Simulation summary

* ScTiFe4 in F-43m: r2SCAN+rVV10 (remark: doubtful) density of states within about 0.2 eV of the Fermi energy 0.392 states/eV per atom, spin polarization ratio near the Fermi energy -15.86 %, maximum atom-resolved spin moment 2.517 Bohr magnetons